Within GGA-PBE, ScMgGe (P6$_{3}$/mmc) is found to have a theoretical electronic band gap of 0.0 eV.